{"formula": "amorphous gallium zinc oxide with an atomic Ga:Zn ratio of 1:2", "case": "O atom (bonded to 1 Ga and 2 Zn; 3.69 Å from the defect) at an O vacancy (charge +2; the missing O was bonded to 1 Ga and 2 Zn; nearest metals Zn at 1.7 Å, Ga at 2.6 Å, Zn at 3.1 Å, Zn at 3.2 Å and Ga at 3.3 Å)", "xc": "LAK on r2SCAN geometries", "remark": "such values missed their lab check; a learned potential made the glass", "C_Q(¹⁷O) [MHz]": 4.41}
{"formula": "amorphous In-Ga-Zn oxide (In:Ga:Zn = 2:1:1)", "case": "O atom (bonded to 1 Ga and 3 Zn; 2.90 Å from the defect) at an O vacancy holding one H (charge -1; as H on metal; the missing O was bonded to 1 In, 1 Ga and 1 Zn; nearest metals Zn at 1.5 Å, Ga at 1.8 Å, In at 2.0 Å, Ga at 2.7 Å and Zn at 3.5 Å)", "xc": "HSE06 on r2SCAN geometries", "remark": "such values missed their lab check; a learned potential made the glass; the structure isn't a minimum in HSE06; it may ionize in a larger cell; metals trap two of the electrons, and in HSE06 such forms are almost never as stable as charge +1", "C_Q(¹⁷O) [MHz]": 3.10}
{"formula": "amorphous gallium zinc oxide with an atomic Ga:Zn ratio of 1:1", "case": "O atom (bonded to 1 Ga and 2 Zn; 3.46 Å from the defect) at an O vacancy holding one H (charge +1; as H on metal; the missing O was bonded to 2 Ga and 2 Zn; nearest metals Ga at 1.8 Å, Ga at 2.1 Å, Zn at 2.4 Å, Zn at 2.4 Å and Zn at 3.5 Å)", "xc": "LAK on r2SCAN geometries", "remark": "such values missed their lab check; a learned potential made the glass", "C_Q(¹⁷O) [MHz]": 4.75}
{"formula": "amorphous In-Ga-Zn oxide (In:Ga:Zn = 2:1:3)", "case": "O atom (bonded to 1 In and 3 Zn at 1.97 to 2.10 Å), defect-free, quenched sample 7", "xc": "HSE06 on r2SCAN geometries", "remark": "such values missed their lab check; a learned potential made the glass", "C_Q(¹⁷O) [MHz]": -3.06}